An O atom (bonded to 1 In and 2 Ga at 1.83 to 2.07 Å) in low-density amorphous InGaZnO$_4$ (5.24 g/cm³) (pristine structure from quench run 4) was studied in r²SCAN (remark: such values missed their lab check; a learned potential made the glass), where its ¹⁷O quadrupole coupling constant (C_Q) equals 4.68 MHz and its electric field gradient asymmetry parameter equals 0.50.